First-principles data

According to r2SCAN+rVV10, the band of the O-H stretch of hydrogen-bonded OH bonded to Si (one mode per cell) at the reacting site before the step O-H* + (O)2MoCl3* → (O)3MoCl2* + HCl (earlier: MoCl5 binds at O-H and loses Cl as HCl, then the grafted group loses Cl as HCl to another O-H) on amorphous SiO2 with 4.1 OH/nm² (cell covering 1.5 square nanometres) (remark: such values missed their lab check in r2SCAN+rVV10; one small patch, and a learned potential made the glass; noisy force constants) has a harmonic frequency of 3620 cm^-1 and a ν̃_harm with H replaced by ²H of 2636 cm^-1.
At the r2SCAN level, an Ir dopant on a Ga site in zinc-blende GaP [F-43m, No. 216] (lowest formation energy configuration for each q) (remark: the spin is unsure; not checked against measurements) shows a lowest principal elastic dipole moment at charge 0 (positive sign: defect expands the lattice) of -7.1 eV, a second-largest principal component of the elastic dipole tensor for charge state 0 (positive if the defect expands the lattice) of -6.8 eV and a largest eigenvalue of the defect force-dipole tensor at charge 0 (positive when the defect expands the lattice) of 6.1 eV.
At the TASK level, a regular Ge-Ge bond plus H near the GeO2-on-Ge(001) interface (distance from interface 1 into the Ge: 1.1 Å) (remark: one site in one model; one charge is only metastable; the passivant doesn't stay bonded at the defect; the defect moves or rebonds away from this site; includes a wider rearrangement of the stack; the same calculation in HSE06 missed its lab check) shows an energy of the +1/0 charge transition level above the valence-band maximum of germanium of -0.18 eV, an energy of the +1/-1 charge transition level above the valence-band maximum of germanium of -0.13 eV and an energy of the 0/-1 charge transition level above the valence-band maximum of germanium of -0.09 eV.
At the RPBE-D3//r2SCAN+rVV10 level, SiH3(NMe2) adsorbed on GaAs(110), with one OH on each top Ga and one H on each top As (molecularly adsorbed at 0.74 per nm²) (remark: not checked against measurements; the surface is metastable, as it has a lower form; a bond of the surface opens) shows a ΔE_ads (negative means binding) of -0.49 eV.
According to r2SCAN, a Ga atom (bonded to 4 O; 3.90 Å from the defect) at an O vacancy with one H 2.7 Å away (charge -1; as H on metal; the missing O was bonded to 1 In and 2 Zn; the metals nearest to the vacant site are Zn at 1.2 Å, Zn at 1.8 Å, In at 2.3 Å, Ga at 2.9 Å and Ga at 2.9 Å) in InGaZnO4 with an amorphous structure (remark: not checked against measurements; a learned potential made the glass; metals trap two of the electrons, and in HSE06 such forms are almost never as stable as charge +1; without the cell's charged background, about 0.2 eV higher per unit of positive charge; with the core hole its sign may differ) has an initial-state chemical shift of the Ga 1s binding energy from its mean in the defect-free film of 0.38 eV and a ΔEB(Ga 1s, initial state) with respect to the same site in the defect-free cell of 0.00 eV.
According to r2SCAN, a near-interface H interstitial at HfO2 on GaN(0001) (interface 1: amorphous HfO2 on the (0001) Ga-terminated face of GaN, site 1.3 Å into the HfO2, bonded to 1 O at q = +1, to 2 Hf at q = -1) (remark: one site in one model; one charge is only metastable; includes a wider rearrangement of the stack; not converged with the cell's size; the same calculation in HSE06 missed its lab check) has a trap energy ET − EV for the +1/-1 transition, with respect to the GaN valence band of 2.48 eV.
At the r2SCAN+rVV10 level, a free-standing (001) slab of polar orthorhombic (Pca21) Hf0.5Zr0.5O2 with 4 cation layers (c as the polar axis, Hf layers alternating with Zr layers, each surface carrying 2 adsorbed H2O per 26 Å²) (remark: not checked against measurements) shows a total energy of the corresponding bulk phase relative to the bulk m-phase (P21/c) of 39.3 meV per cation.
According to RPBE-D3//r2SCAN+rVV10, ZrCl4 on zinc-blende ZnS(110) with one H2S per top Zn, two thirds molecular and one third as SH + H (molecularly adsorbed at 0.82 per nm²) (remark: not checked against measurements; at best metastable, as a reacted form is lower in r2SCAN+rVV10) has a ΔE_ads (negative means binding) of -0.75 eV.
At the rev-vdW-DF2 level, the band of the antisymmetric Si-N stretch of NH bonded to two Si (one mode per cell) at the reacting site before the step N-H* + Hf(NMe2)4 → N-Hf(NMe2)3* + HNMe2 on β-Si3N4(0001) with NH2 and NH coverages of 6.0 and 6.0 nm⁻² (cell covering 1.5 square nanometres) (remark: not checked against measurements; less sure, as it couples to atoms that were held) shows an infrared intensity I⊥ (per cell, field perpendicular to the surface plane) of 3.2 km/mol.
At the binary-encounter-Bethe (BEB) theory on G0W0 levels//ωB97X-D3(BJ) level, gaseous RuOF2 (name: difluorooxoruthenium) (remark: not checked against measurements) shows a total electron impact ionisation cross-section at 100 eV of 8.74 Å², a total electron impact ionisation cross-section at 200 eV of 7.81 Å², a total electron impact ionisation cross-section at 500 eV of 5.07 Å² and a total electron impact ionisation cross-section at 1000 eV of 3.20 Å².
According to optB88-vdW//rev-vdW-DF2, the SiOC(CF3)(CHC(CF3)(O)) adsorbate on Ir(100) (remark: the same calculation in rev-vdW-DF2 missed its lab check; some starts fell apart, so it may be short-lived) has a formation energy referenced to gas-phase H2O, CH4, SiH4, HF and H2 of 5.79 eV.
According to RPBE on rescaled PBEsol geometries, bismuth as a solute on the (111) face of cubic Cu [Fm-3m, No. 225] (bismuth coverage of one atom per 7.6 Å of step, on unreconstructed vicinal (332) with terraces of width 11.7 Å and close-packed B steps exposing triangular microfacets) (remark: the same calculation in r2SCAN+rVV10 missed its lab check; sensitive to the k-mesh) has an energetic preference for the best step site over the best terrace site (positive for accumulation at steps) of 0.41 eV, a change in step formation energy per unit length when Bi moves from a terrace site to a step site of -52 meV/Å, a dilute-limit Boltzmann estimate of log10(best step site occupancy/best terrace site occupancy) at 25 °C of 6.9, a dilute-limit Boltzmann estimate of log10(best step site occupancy/best terrace site occupancy) at 200 °C of 4.3 and a dilute-limit Boltzmann estimate of log10(best step site occupancy/best terrace site occupancy) at 400 °C of 3.0.
At the RPBE on r2SCAN geometries level, Sc diffusion by exchange with a vacancy in tetragonal Ru2Al3 [I4/mmm, No. 139] (Al sublattice, paired with V_Al, rich limits at the elemental references or the onset of spontaneous vacancy formation, other compounds not considered) (remark: the same calculation in r2SCAN missed its lab check; an upper bound; diffusion in real samples may be far faster) shows a diffusion activation energy at the equilibrium vacancy concentration under Ru-rich conditions of 2.83 eV and a diffusion activation energy at the equilibrium vacancy concentration under Al-rich conditions of 3.95 eV.
According to PBEsol at r2SCAN's lattice, a Li dopant on a Ga site in wurtzite GaN (q = -2, C3v) has an interatomic distance d_Li–N from the defect Li, averaged over 4 adjacent N atoms of 2.027 angstrom.
At the LAK on r2SCAN geometries level, an O atom (bonded to 1 In, 1 Ga and 1 Zn; 2.52 Å from the defect) at an O vacancy with one H 2.5 Å away (charge -1; as H on metal; the missing O was bonded to 2 In, 1 Ga and 1 Zn; the metals nearest to the vacant site are In at 1.8 Å, In at 1.9 Å, Ga at 2.3 Å, Zn at 2.5 Å and Zn at 3.7 Å) in a-InGaZnO (In:Ga:Zn = 1:3:2) (remark: such values missed their lab check; a learned potential made the glass; metals trap two of the electrons, and in HSE06 such forms are almost never as stable as charge +1) shows a C_Q(¹⁷O) of 5.09 MHz.
According to r2SCAN+rVV10, adsorbed Bi cluster of size n = 2 on Al(111) (energetically best arrangement flat on the substrate) has a closest Bi···Bi contact within the cluster of 3.16 angstrom, a shortest distance to a surface Al atom of 2.79 angstrom, a Hirshfeld net spin population N↑ − N↓ of the cluster of 0.0 Bohr magnetons and a cluster–support adhesion energy, E_adh (gas-phase cluster fixed in the adsorbed geometry as reference, positive for binding) of 3.88 eV.